## ordered Hf0.5Zr0.5Ni (space group Amm2)
r²SCAN results
formation energy per atom: -0.48 eV/atom

## Ti2NbV2B6 (space group Cmmm)
r²SCAN results
Ti-site Vzz: 1.19 ×10²¹ V/m²
EFG asymmetry parameter η at the Ti site: 0.08
modulus of the titanium nuclear quadrupole coupling e²Qq/h: 7.12 MHz
Ti NQR frequency ν_NQR (highest line): 1.52 MHz
Nb-site Vzz: 4.65 ×10²¹ V/m²
EFG asymmetry parameter η at the Nb site: 0.07

## Rh5La2C3 (space group P4/mbm)
r²SCAN results
bulk modulus B0: 168 GPa

## SnGaTlSe3 (space group Cmcm)
r2SCAN+rVV10 results
Tl 6s partial density of states at the Fermi level per eV per Tl atom: 0.00
Tl 6p partial density of states at the Fermi level per eV per Tl atom: 0.003
Ga 4s partial density of states at the Fermi level per eV per Ga atom: 0.006
Ga 4p partial density of states at the Fermi level per eV per Ga atom: 0.005
Sn 5s partial density of states at the Fermi level per eV per Sn atom: 0.009
Sn 5p partial density of states at the Fermi level per eV per Sn atom: 0.002

## ZrSrK2Se4 (space group P2/m)
HSE results
computed band gap Eg: 1.57 eV

## TiS2 (space group R-3m)
r2SCAN+rVV10 results
Ti-site Vzz: -1.67 ×10²¹ V/m²
EFG asymmetry parameter η at the Ti site: 0.00
modulus of the titanium nuclear quadrupole coupling e²Qq/h: 9.99 MHz
Ti NQR frequency ν_NQR (highest line): 2.14 MHz
S-site Vzz: -1.33 ×10²¹ V/m²
EFG asymmetry parameter η at the S site: 0.00

## Ga4Rh5Fe (space group P4/mmm)
r²SCAN results
formation energy per atom: -0.64 eV/atom

## ScCa2F7 (space group P21/c)
r2SCAN+SOC results
spin-orbit-induced spin splitting in the valence band: 0.00 meV
valence-band spin-splitting coefficient α: 0.00 eV Å
conduction band spin-splitting energy: 0.00 meV
spin-splitting coefficient α for conduction electrons: 0.00 eV Å